Computed values

Calculations on a dilute Mn impurity in HfN2Ti (R-3m) with r²SCAN yield an E_sol(Mn) of 0.11 eV, a solution energy of Mn at the solubility limit of 0.11 eV and a Mn-induced volume change per dopant atom of -2.3 Å^3.

With r²SCAN, we obtain for a dilute Mn impurity in Hf2N3Y (P-3m1) an E_sol(Mn) of 0.72 eV, a solution energy of Mn at the solubility limit of 0.72 eV and a Mn-induced volume change per dopant atom of -0.5 Å^3.

Calculations on a dilute Mn impurity in Al2Hf6N (Fm-3m) with r²SCAN yield an E_sol(Mn) of -0.09 eV, a solution energy of Mn at the solubility limit of 0.19 eV and a Mn-induced volume change per dopant atom of 0.3 Å^3.

With r²SCAN, we obtain for a dilute Mn impurity in Ru2YZr (P4/mmm) an E_sol(Mn) of 0.46 eV, a solution energy of Mn at the solubility limit of 0.66 eV and a Mn-induced volume change per dopant atom of 5.4 Å^3.

Calculations on a dilute Mn impurity in C3Mo2Ta2 (C2/m) with PBEsol yield an E_sol(Mn) of 0.44 eV, a solution energy of Mn at the solubility limit of 0.56 eV and a Mn-induced volume change per dopant atom of -2.0 Å^3.

Calculations on a dilute Mn impurity in B2FeV2 (P4/mbm) with r²SCAN yield an E_sol(Mn) of -0.05 eV, a solution energy of Mn at the solubility limit of -0.05 eV and a Mn-induced volume change per dopant atom of -0.9 Å^3.

Calculations on a dilute Mn impurity in cementite-type CCo3 with r²SCAN yield an E_sol(Mn) of -0.67 eV, a solution energy of Mn at the solubility limit of -0.22 eV and a Mn-induced volume change per dopant atom of 2.3 Å^3.

Calculations on a dilute Mn solute in C40 TiSi2 (P6222) with r²SCAN yield an E_sol(Mn) of -0.36 eV, a solution energy of Mn at the solubility limit of 0.37 eV and a Mn-induced volume change per dopant atom of -5.8 Å^3.

With r²SCAN, we obtain for a dilute Mn impurity in N2Ru (Pnnm) an E_sol(Mn) of -1.15 eV, a solution energy of Mn at the solubility limit of 0.02 eV and a Mn-induced volume change per dopant atom of -1.0 Å^3.

With r²SCAN, we obtain for a dilute Mn impurity in Hf4N4Sc (I4/m) an E_sol(Mn) of 1.16 eV, a solution energy of Mn at the solubility limit of 1.26 eV and a Mn-induced volume change per dopant atom of -2.3 Å^3.